We ran DFT (r2SCAN) on a (01-15)-oriented surface of PbMgF<sub>6</sub> (space group R-3, #148) and found that its E<sub>ads</sub> of CO (this calculation's functional) is -0.572 eV and its CO bond length after adsorption is 1.118 Å.